{"compound": "BaTlSn4", "space_group": "P6/mmm", "method": "r2SCAN meta-GGA", "enthalpy of formation [eV per atom]": -0.3}
{"compound": "AlInSiO4", "space_group": "No. 33", "method": "r2SCAN meta-GGA", "enthalpy of formation [eV per atom]": -2.7}
{"compound": "HBO2", "space_group": "No. 146", "method": "r²SCAN+rVV10", "enthalpy of formation [eV per atom]": -2.0, "lab value": "HBO2 (phase not stated): formation enthalpy = -794.25 kJ/mol (298.15 K)"}
{"compound": "Pd3Tl2Bi", "space_group": "P6/mmm", "method": "r²SCAN+rVV10", "enthalpy of formation [eV per atom]": -0.2}
{"compound": "KGe5As5P2", "space_group": "No. 14", "method": "r²SCAN+rVV10", "enthalpy of formation [eV per atom]": -0.1}
{"compound": "CdNdOBr3", "space_group": "No. 164", "method": "r²SCAN+rVV10", "enthalpy of formation [eV per atom]": -2.1}
{"compound": "RuLa2I", "space_group": "No. 166", "method": "r²SCAN+rVV10", "enthalpy of formation [eV per atom]": -0.9}
{"compound": "Y2PdCd", "space_group": "Fm-3m", "method": "GGA-PBEsol", "enthalpy of formation [eV per atom]": -0.6}
{"compound": "RbGeBr3", "space_group": "Pmc21", "method": "r²SCAN+rVV10", "enthalpy of formation [eV per atom]": -1.2}
{"compound": "BiNaO3", "space_group": "No. 221", "method": "r2SCAN meta-GGA", "enthalpy of formation [eV per atom]": -1.1}
{"compound": "MgF2", "space_group": "I41/amd", "method": "r2SCAN meta-GGA", "enthalpy of formation [eV per atom]": -3.8, "lab value": "MgF2 (rutile, P42/mnm): formation enthalpy = -1124 kJ/mol, or -3.883 eV/atom"}
{"compound": "Sn5Ru6Y3", "space_group": "No. 71", "method": "r2SCAN meta-GGA", "enthalpy of formation [eV per atom]": -0.4}
{"compound": "InYbLi2", "space_group": "No. 225", "method": "r2SCAN meta-GGA", "enthalpy of formation [eV per atom]": -0.3}
{"compound": "TaMg5O3N3", "space_group": "No. 1", "method": "r2SCAN meta-GGA", "enthalpy of formation [eV per atom]": -2.1}
{"compound": "BaAl2O7B2", "space_group": "No. 155", "method": "HSE06 hybrid DFT", "enthalpy of formation [eV per atom]": -3.0}
{"compound": "Ti3Ba8SiS16", "space_group": "No. 6", "method": "r2SCAN meta-GGA", "enthalpy of formation [eV per atom]": -2.1}
{"compound": "ReW3B4", "space_group": "No. 44", "method": "r2SCAN meta-GGA", "enthalpy of formation [eV per atom]": -0.3}
{"compound": "V5Rb3O14", "space_group": "No. 157", "method": "r²SCAN+rVV10", "enthalpy of formation [eV per atom]": -2.6}
{"compound": "MnSe", "space_group": "No. 194", "method": "r²SCAN+rVV10", "enthalpy of formation [eV per atom]": -0.9, "lab value": "MnSe (Fm-3m): formation enthalpy = -37 kcal/mol, or -0.802 eV/atom (298 K)"}
{"compound": "CuIr5Mg2B2", "space_group": "No. 127", "method": "r2SCAN meta-GGA", "enthalpy of formation [eV per atom]": -0.4}
{"compound": "CoNaGe", "space_group": "No. 129", "system": "NM calculation", "method": "r2SCAN meta-GGA", "enthalpy of formation [eV per atom]": -0.1}
{"compound": "K3Ir4Sb4", "space_group": "I-43m", "method": "r2SCAN meta-GGA", "enthalpy of formation [eV per atom]": -0.3}
{"compound": "NbHgO3", "space_group": "No. 12", "method": "r²SCAN+D4", "enthalpy of formation [eV per atom]": -2.1}
{"compound": "BiI2Br", "space_group": "C2/m", "method": "r²SCAN+D4", "enthalpy of formation [eV per atom]": -0.6}